First-principles data

(10-10)-oriented CrF3 surface [R-3c, No. 167], 4.3 Å thin film | r²SCAN (remark: doubtful: it includes the strain energy of another functional's geometry) | surface energy 0.69 J/m2
(110)-oriented Heusler SnCo2Ti surface [Fm-3m, No. 225], 4.2 Å thin film | PBE (remark: doubtful: it includes the strain energy of another functional's geometry) | surface energy 1.61 J/m2
(111)-oriented L12 Ir3Zr surface [Pm-3m, No. 221], 9.2 Å thin film | PBE | work function 4.73 eV
(11-20)-oriented VNbN2 surface [P3m1, No. 156], 7.7 Å thin film | PBEsol | density of states within about 0.2 eV of the Fermi level 0.600 states/eV per atom
AlIn3N4 [P3m1, No. 156] | B3LYP | calculated band gap 1.76 eV
Co3Fe2Ni [Pmm2] | PBE | density of states within about 0.4 eV of the Fermi level 1.167 states/eV per atom | spin polarisation near the Fermi level -47.10 % | largest spin moment on one atom 2.534 μB
(100)-oriented SiGe surface [Iba2, No. 45], film thickness: 10.2 Å, termination: H | LDA | electron affinity 4.06 eV
GaIn2AsSb2 [Imm2, No. 44] | PET-MAD-S 1.6 (machine-learned potential) | formation energy -0.02 eV/atom